Calculated properties

DFT-r2SCAN gives Ge3Se4 (C2/m) (-0.8% biaxial strain in the (010) plane) a D(E) averaged from about 0.2 eV below to about 0.2 eV above E_F of 0.345 states/eV per atom, an E(ε) − E(0) of 0.994 meV atom⁻¹ and an avg. in-plane stress (+ = tension) of -0.768 GPa.

DFT-PBEsol gives Sc3S (Cmcm) (+3% strain along [010], no Poisson relaxation) a D(E) averaged from about 0.2 eV below to about 0.2 eV above E_F of 0.959 states/eV per atom, an E(ε) − E(0) of 5.135 meV atom⁻¹ and a σ (uniaxial, tension positive) of 2.968 GPa.

SCAN predicts that NbC (niobium carbide) (P-6m2) has a D(E) averaged from about 0.2 eV below to about 0.2 eV above E_F of 0.800 states/eV per atom and an average v_F of 3.683 10⁵ m/s.

DFT-r2SCAN predicts that L12 PdCu3 (Pm-3m) (-3% uniaxial strain along [111], other dimensions held) has a D(E) averaged from about 0.2 eV below to about 0.2 eV above E_F of 0.328 states/eV per atom, an average v_F of 7.617 10⁵ m/s, an E(ε) − E(0) of 10.56 meV atom⁻¹ and a σ (uniaxial, tension positive) of -9.340 GPa.

vdW-DF-cx gives LaCuZn2Si (Imm2) (cell parameters taken from LaAuZn2Si) a D(E) averaged from about 0.2 eV below to about 0.2 eV above E_F of 0.392 states/eV per atom.

DFT (LDA) predicts that Fe3Pd4 (C2/m) has a D(E) averaged from about 0.2 eV below to about 0.2 eV above E_F of 0.934 states/eV per atom, a spin polarization ratio near the Fermi energy of -64.42 % and a highest spin magnetic moment among all atomic sites of 2.888 μ_B.

DFT-r2SCAN predicts that La2Bi (I4/mmm) has a D(E) averaged from about 0.2 eV below to about 0.2 eV above E_F of 1.243 states/eV per atom.

r2SCAN+SOC gives LaMn2In2B (P4/mmm) a D(E) averaged from about 0.2 eV below to about 0.2 eV above E_F of 0.606 states/eV per atom, a highest spin magnetic moment among all atomic sites of 3.366 μ_B and a max. abs. orbital moment on a single atom of 0.014 μ_B.

DFT (LDA) gives Mo2N (dimolybdenum nitride) (I4_1/amd) (+2.4% uniaxial deformation along [110]) a D(E) averaged from about 0.2 eV below to about 0.2 eV above E_F of 0.705 states/eV per atom.

DFT-HSE06 gives A15 niobium a D(E) averaged from about 0.2 eV below to about 0.2 eV above E_F of 0.784 states/eV per atom.

r2SCAN+rVV10 gives Ge3C2 (I-4m2) (under 2 GPa pressure) a D(E) averaged from about 0.2 eV below to about 0.2 eV above E_F of 0.280 states/eV per atom.

MS-PBEl gives Sn2NbSe5S (Cm) a D(E) averaged from about 0.2 eV below to about 0.2 eV above E_F of 0.207 states/eV per atom.

HSE06+D3(BJ) predicts that 6R-tantalum diselenide (under 1.5 GPa pressure) has a D(E) averaged from about 0.2 eV below to about 0.2 eV above E_F of 0.424 states/eV per atom.

DFT (LDA) predicts that ZrIrSn (P-62m) has a D(E) averaged from about 0.2 eV below to about 0.2 eV above E_F of 0.191 states/eV per atom.

WC gives Sc5PdSi4 (P4/mmm) (remark: doubtful: the cell's symmetry or starting geometry may have kept it from a lower structure) a D(E) averaged from about 0.2 eV below to about 0.2 eV above E_F of 1.007 states/eV per atom.

DFT-PBEsol predicts that Ga3Al2N4P (R3m) has a D(E) averaged from about 0.2 eV below to about 0.2 eV above E_F of 0.076 states/eV per atom.